Calculated properties

According to r2SCAN, a cadmium substitutional on silver (CdAg) (site 1 of 2) in Ag3 Cu3 Sn2 (Pmm2) ((100) biaxial strain ε∥ = -0.75% (ordered-cell indexing), 16.7% Cd) has a density of states N(E) averaged over approximately EF ± 0.4 eV of 0.249 states/eV per atom.
At the PBEsol level, MoB (I41/amd) shows a density of states N(E) averaged over approximately EF ± 0.4 eV of 0.351 states/eV per atom.
At the PBEsol level, Te substituting for P in TaNbMoP3 (R3) (1 in 12) shows a density of states N(E) averaged over approximately EF ± 0.4 eV of 0.416 states/eV per atom.
At the r2SCAN level, Al3 Pt2 (P3̄m1) shows a density of states N(E) averaged over approximately EF ± 0.4 eV of 0.174 states/eV per atom.
At the r2SCAN level, a neutral W-on-Nb antisite in WNb2 (P-3m1) (under +1% of biaxial strain in the (0001) plane ({111} on the underlying cubic axes), 27-atom cell) shows a density of states N(E) averaged over approximately EF ± 0.4 eV of 0.857 states/eV per atom.
According to PBEsol, a neutral silver vacancy (VAg) in Ag3 Pd1 (Pm3̄m) (32-site supercell) has a density of states N(E) averaged over approximately EF ± 0.4 eV of 0.294 states/eV per atom.
At the PBEsol level, a neutral titanium vacancy (VTi) (site 3 of 4) in N5 Ti8 (P4̄m2) (26-site supercell) shows a density of states N(E) averaged over approximately EF ± 0.4 eV of 0.569 states/eV per atom.
According to AM05, Si4 Ta1 Ti3 (Pmmm) has a density of states N(E) averaged over approximately EF ± 0.4 eV of 0.599 states/eV per atom.
According to r2SCAN+SOC, a tellurium substitutional on selenium (TeSe) (next to 3 Zr) in Mo1 Se4 Zr1 (P6̄m2) (1/16 substitution) (remark: doubtful: the average over energy may be far from the value at the Fermi level itself, and can even change the other way) has a density of states N(E) averaged over approximately EF ± 0.4 eV of 0.208 states/eV per atom.
At the PBE level, a neutral Zr vacancy in beta-ZrSi (Cmcm) (24-atom cell) shows a density of states N(E) averaged over approximately EF ± 0.4 eV of 0.424 states/eV per atom.
At the PBE level, a neutral Pd vacancy in PdNi (R-3m) (32-atom cell) shows a density of states N(E) averaged over approximately EF ± 0.4 eV of 1.492 states/eV per atom, an electron spin polarization in an energy window around EF of -63.91 %, a M_tot per cell of 16.85 μB and a highest spin moment of any atom of 0.859 μB.
According to PBE, Mo1 N2 Nb1 (P6̄m2) (remark: doubtful) has a density of states N(E) averaged over approximately EF ± 0.4 eV of 0.477 states/eV per atom.